DFT results

Crystal; Space group; Case; Functional; Remark; Surface energy [J/m2]
Y₆In₂C; #225; (111) surface plane, 5.6 Å film; HISS; doubtful: it includes the strain energy of another functional's geometry; 1.07